Computed values

a 3-atom Co cluster on Si(100)-(2×1), with one Cl on each dimer atom, lowest form found, including any reaction with the surface / r2SCAN+rVV10 (remark: an atom lies within the surface; the lowest form lies wholly beneath the top layer; it reacts with the surface, and a lower structure may well be missing) / d_min(Co-Co) in the cluster: 2.51 Å / shortest bond length to surface Si: 2.16 Å / Σm_Hirshfeld over the cluster atoms (spin only): 0.9 μB / cluster/support interaction energy with the isolated cluster kept at its adsorbed geometry (positive for attraction): 8.66 eV